compound, symmetry, functional, result
LaCeH2Cl4, P-6m2, r²SCAN+rVV10, average QTAIM atomic volume of La 19.5 Å3; average QTAIM atomic volume of Ce 19.0 Å3; average QTAIM atomic volume of H 8.0 Å3; average QTAIM atomic volume of Cl 30.7 Å3
KIn2AlCl6, P-3m1, r²SCAN+rVV10, average QTAIM atomic volume of K 21.2 Å3; average QTAIM atomic volume of In 31.2 Å3; average QTAIM atomic volume of Al 4.2 Å3; average QTAIM atomic volume of Cl 29.8 Å3
Nb2ZnIn, I4/mmm, r2SCAN, average QTAIM atomic volume of Nb 17.1 Å3; average QTAIM atomic volume of Zn 16.1 Å3; average QTAIM atomic volume of In 20.3 Å3
Sr2PtAl, "R3m, rhombohedral", r²SCAN+rVV10, average QTAIM atomic volume of Sr 36.8 Å3; average QTAIM atomic volume of Pt 44.5 Å3; average QTAIM atomic volume of Al 16.1 Å3
BaPd4P2, "P4_2/mnm, tetragonal", r2SCAN, average QTAIM atomic volume of Ba 22.5 Å3; average QTAIM atomic volume of Pd 17.1 Å3; average QTAIM atomic volume of P 16.6 Å3
Y2Co2Ge2C, "C2/m, monoclinic", r2SCAN, average QTAIM atomic volume of Y 14.9 Å3; average QTAIM atomic volume of Co 13.5 Å3; average QTAIM atomic volume of Ge 21.2 Å3; average QTAIM atomic volume of C 13.1 Å3
Na3Y3(BO3)4, P63mc, r2SCAN, average QTAIM atomic volume of Na 8.8 Å3; average QTAIM atomic volume of Y 11.9 Å3; average QTAIM atomic volume of B 1.7 Å3; average QTAIM atomic volume of O 16.2 Å3
Mg2PtGa8, "P4/mmm, tetragonal", r2SCAN, average QTAIM atomic volume of Mg 6.2 Å3; average QTAIM atomic volume of Pt 23.1 Å3; average QTAIM atomic volume of Ga 19.9 Å3
TlCdTeCl, "P3m1, trigonal", r²SCAN+rVV10, average QTAIM atomic volume of Tl 32.5 Å3; average QTAIM atomic volume of Cd 23.6 Å3; average QTAIM atomic volume of Te 43.8 Å3; average QTAIM atomic volume of Cl 35.0 Å3
Gd3Tl5, "Cmcm, orthorhombic", r2SCAN, average QTAIM atomic volume of Gd 20.7 Å3; average QTAIM atomic volume of Tl 31.1 Å3
Cu5IrCl12, "C2/m, monoclinic", r²SCAN+U+rVV10, average QTAIM atomic volume of Cu 11.1 Å3; average QTAIM atomic volume of Ir 14.5 Å3; average QTAIM atomic volume of Cl 25.2 Å3
Au2In3, "P6_3/mmc, hexagonal", r2SCAN, average QTAIM atomic volume of Au 25.7 Å3; average QTAIM atomic volume of In 21.5 Å3
SrMg2BiSb, "P3m1, trigonal", r²SCAN+rVV10, average QTAIM atomic volume of Sr 21.1 Å3; average QTAIM atomic volume of Mg 8.0 Å3; average QTAIM atomic volume of Bi 59.1 Å3; average QTAIM atomic volume of Sb 57.8 Å3
La2PdScO6, "C2/m, monoclinic", r2SCAN, average QTAIM atomic volume of La 18.4 Å3; average QTAIM atomic volume of Pd 12.2 Å3; average QTAIM atomic volume of Sc 8.0 Å3; average QTAIM atomic volume of O 12.6 Å3
SrMgCuSn2, "I-4m2, tetragonal", r2SCAN, average QTAIM atomic volume of Sr 20.8 Å3; average QTAIM atomic volume of Mg 7.2 Å3; average QTAIM atomic volume of Cu 21.0 Å3; average QTAIM atomic volume of Sn 38.0 Å3
AuTi2S4, "Fd-3m, cubic", r2SCAN, average QTAIM atomic volume of Au 23.2 Å3; average QTAIM atomic volume of Ti 9.4 Å3; average QTAIM atomic volume of S 23.2 Å3